V_O–F complex near the a-HfO2/a-In3GaZn2O8 interface (distance from interface 1 into the amorphous In3GaZn2O8: 6.4 Å) was studied in r²SCAN (remark: one site in one model; a lower structure may be missing; not checked against measurements), where its passivation reaction energy at the midgap Fermi level of amorphous In3GaZn2O8, chemical potential set by F2 molecules (negative if exothermic) equals -3.15 eV and its ΔE_pass for HF → passivated defect + 1/2 H2, EF at midgap of a-In3GaZn2O8 (negative = exothermic) equals -0.34 eV. Within HISS, an O vacancy with added 2 F near the interface of amorphous SiO2 on amorphous InGaZnO4 (model 2) (2.3 Å into the amorphous InGaZnO4 from interface 1) (remark: one site in one model; the defect moves or rebonds away from this site; an unsure charge correction; a lower structure may be missing; not checked against measurements) is found to have a passivation reaction energy at the midgap Fermi level of amorphous InGaZnO4, chemical potential set by F2 molecules (negative if exothermic) of -4.49 eV and an energy of the passivation reaction with 2 HF that releases H2 (negative = exothermic), EF at midgap of amorphous InGaZnO4 of 1.59 eV.